Computed values

Calculations on the recoil ejection of AlCl from the surface of chlorinated α-Al2O3(0001), with 5.1 terminal Cl and 5.1 bridging OH per nm² (kick along the outward normal to the group fragment of 1 Al and 1 Cl as a whole, which has 3 Al-O bonds to the surface and whose Al lies 2.09 Å below the highest atom, 1.37 nm² cell at 0 K, one trajectory after a recoil of 20.64 eV) with r²SCAN molecular dynamics yield a force pulling the fragment of 1 Al and 1 Cl back (at 65.26 fs) of 0.29 eV/Å.